First-principles data

6-layer WSe$_{2}$ stacked AbA BcB CaC BcB AbA BcB from bottom to top, stacking notation starts at the bottom, capitals mark anions / rev-vdW-DF2 with spin-orbit coupling (remark: not checked against measurements) / share of the valence band maximum on layer 6 from the bottom: 1 % / conduction band minimum relative to the vacuum above (at 0.56 of the way from Γ to K): -4.137 eV / share of the conduction band minimum on layer 1 from the bottom: 5 % / share of the conduction band minimum on layer 2 from the bottom: 10 % / share of the conduction band minimum on layer 3 from the bottom: 14 % / share of the conduction band minimum on layer 4 from the bottom: 26 %